Zr3MoIn2C2 (P3m1) by DFT (r2SCAN) => ΔEf -0.66 eV atom⁻¹
PdIrTa6 (I4/mmm) by PET-OMat-S (machine-learned potential) => ΔEf -0.24 eV atom⁻¹
ordered GeS0.25Se0.75 (Pmmm) by hybrid DFT (HSE06) => ΔEf -0.14 eV atom⁻¹
VAlO4 (F-43m) by OFR2 => ΔEf -2.64 eV atom⁻¹
AlGaCdSSe3 (P1) by TM => ΔEf -0.72 eV atom⁻¹
Al3InN2P2 (P3m1) by DFT (r2SCAN) => ΔEf -0.53 eV atom⁻¹
WTiC2 (R3m) by RPA@r2SCAN => ΔEf -0.57 eV atom⁻¹
GaInSc5N7 (R3m) by hybrid DFT (HSE06) (remark: doubtful: it includes the strain energy of another functional's geometry) => ΔEf -1.44 eV atom⁻¹
In4NP2Sb (P-4m2) by TPSS => ΔEf 0.05 eV atom⁻¹
Na2AgScCl6 (R-3) by DFT (LDA) => ΔEf -1.86 eV atom⁻¹
Na2KCsC4 (Pmm2) by PET-OMat-S (machine-learned potential) => ΔEf 0.19 eV atom⁻¹
Ru2GeGa (P4/mmm) by DFT (LDA) => ΔEf -0.28 eV atom⁻¹
Pb2ZnS3 (Immm) by DFT (r2SCAN) => ΔEf -0.62 eV atom⁻¹
Li2AgAuTiS4 (I222) by rev-vdW-DF2 => ΔEf -0.98 eV atom⁻¹
NaSrBa2 (Pmmm) by DFT (LDA) => ΔEf 0.04 eV atom⁻¹
Ga4AlP2BiSb2 (Cm) by rev-vdW-DF2 (remark: doubtful: it includes the strain energy of another functional's geometry) => ΔEf -0.18 eV atom⁻¹